DFT results

Within DFT (PBEsol), Mo on the Ge site (Mo_Ge) in Cu2GeO4 in Fddd (1 in 4) is found to have a total magnetic moment per cell of 0.000 μB and a maximum site-projected spin moment of 0.451 μB.
CN5Zr6 in C2/m was studied in PET-OMAD-S (machine-learned potential), where its K_0 equals 234 GPa.
Within MEAM (force field), a Co3Cu4(1 0 0) slab in I4mm (6.2 Å film) is found to have a surface energy γ of 1.7 J/m².
As on the S site (As_S) (site 3 of 5) in Ge4S5Sb4Te5 in Cm (20% As) was studied in rVV10, where its average distance from the dopant site to its 3 nearest neighbors equals 2.579 angstrom and its change in cell volume per atom equals 1.303 %.
Na substituting for Si in SiO2 in P6322 (1 in 12) was studied in r2SCAN meta-GGA (remark: doubtful: the cell's symmetry or starting geometry may have kept it from a lower structure), where its substitution energy equals 11.7 eV.
The (110) surface of IrRhZnSi in F-43m (10.4 Å film) was studied in r2SCAN meta-GGA, where its work function Φ equals 5.1 eV.
Ga2Mg2S5 in P-3m1 was studied in r²SCAN+D3(BJ), where its average electron effective mass equals 0.24 m_e.
Within DFT (PBEsol), Cd4TeSe2S in Cm is found to have an average electron effective mass of 0.06 m_e.
Within HSE06 hybrid DFT, Ag3Au in Pnma is found to have an electronic density of states near the Fermi level (within about 0.4 eV) of 0.218 states/eV per atom.
Sn on the Ti site (Sn_Ti) (next to 3 C) in Al2C2NTi5 in R-3m (1 in 20) was studied in HSE06 hybrid DFT, where its electronic density of states near the Fermi level (within about 0.4 eV) equals 0.293 states/eV per atom.
Within HSE06 hybrid DFT, a FeSc5(1 1 0) slab in C2/m (12.2 Å film) is found to have a work function Φ of 2.8 eV.
Within DFT-LDA, an AsGaInN(1 1 0) slab in Pmc21 (13.2 Å film) is found to have a valence band maximum below the vacuum level of 5.2 eV.
Within DFT (PBEsol), Pb on the Al site (Pb_Al) in AlCu4GaScTi in P4/mmm (1 in 4) is found to have a substitution energy of 1.7 eV.
Within r²SCAN+rVV10, a neutral F interstitial in Mo4SSe2Te5 in P3m1 (36-atom cell, from the pure elements) is found to have a defect formation enthalpy ΔH_f of -0.8 eV.
Within HSE06 hybrid DFT, Cr on the Co site (Cr_Co) in CoTa2 in I4/mcm (1 in 8) is found to have an electronic density of states near the Fermi level (within about 0.4 eV) of 0.654 states/eV per atom.
Within r2SCAN meta-GGA, Au on the Pt site (Au_Pt) (site 3 of 4) in Fe4MnNiPt4 in P4mm (6.25% Au) (remark: not the ground state) is found to have an a-axis length of 2.740 angstrom, a unit-cell edge length c of 18.18 angstrom, an average distance from the dopant site to its 12 nearest neighbors of 2.735 angstrom and a change in cell volume per atom of 0.364 %.
Te on the P site (Te_P) in HfP2S6 in Fdd2 (1 in 8) was studied in SevenNet-0 (machine-learned potential) (remark: doubtful: it relaxed to a cell whose proportions differ from the given one's by over 8%), where its substitution energy equals 1.7 eV.
A neutral vacancy on the Rb sublattice (V_Rb) in Cl3CuRb in C2/c (40-atom cell) was studied in DFT (PBEsol), where its calculated HOMO-LUMO gap equals 0.000 eV.
A neutral vacancy on the Si sublattice (V_Si) (site 3 of 4) in CGe2Si5 in Amm2 (32-atom cell) was studied in GFN1-xTB (tight binding), where its electronic density of states near the Fermi level (within about 0.4 eV) equals 0.237 states/eV per atom.
Within DFT-LDA, CoFe8Pt2Rh in C2/m is found to have a magnetization M of 2.1 μ_B/atom.
AgPd2Sc4 in R-3m was studied in r2SCAN meta-GGA, where its mean atomic volume equals 20 Å³ per atom.
Al2GaS3 in C2/m was studied in PET-OMAD-S+D3(BJ) (machine-learned potential), where its E_f equals -0.8 eV per atom.
Within WC, Sb4Zr3 in I4/mmm is found to have an electronic density of states near the Fermi level (within about 0.4 eV) of 0.552 states/eV per atom.
Cu5Mg in C2/m was studied in r²SCAN+D3(BJ)-ATM, where its electronic density of states near the Fermi level (within about 0.2 eV) equals 0.304 states/eV per atom.